Calculations on CoNi2Cu (P-6m2) (same cell size and shape as RuNi2Cu) with PBE yield a N(E) within ~0.2 eV of EF of 1.274 states/eV per atom, an average Fermi velocity of 2.628 10⁵ m/s, a spin polarisation in the vicinity of the Fermi level of -71.42 %, a maximum atom-resolved spin moment of 1.781 Bohr magnetons, a direction-averaged ωp of 5.822 eV and a ħω_p,ab of 5.914 eV. Calculations on Mn3CuO4 (R-3m) with PW91 yield a N(E) within ~0.2 eV of EF of 0.481 states/eV per atom, a spin polarisation in the vicinity of the Fermi level of 54.08 % and a maximum atom-resolved spin moment of 3.944 Bohr magnetons. Calculations on NaAuH2O2 (Pm) (at 8 GPa) with PBE yield a N(E) within ~0.2 eV of EF of 0.102 states/eV per atom. Calculations on HfMoS3Te (P3m1) with LDA yield a N(E) within ~0.2 eV of EF of 0.598 states/eV per atom. Calculations on Ga3SbS4 (I4/mmm) (under biaxial strain of -4.5% in the (001) plane) with r²SCAN+D3(BJ) (remark: doubtful) yield a N(E) within ~0.2 eV of EF of 0.305 states/eV per atom. Calculations on PbAl2SnO6 (P4/mmm) with r2SCAN yield a N(E) within ~0.2 eV of EF of 0.117 states/eV per atom. With PBE, we obtain for NbOSe (Cmmm) a N(E) within ~0.2 eV of EF of 0.547 states/eV per atom. With vdW-DF-cx, we obtain for RuSi2 (Fm-3m) a N(E) within ~0.2 eV of EF of 0.758 states/eV per atom and an average Fermi velocity of 5.606 10⁵ m/s.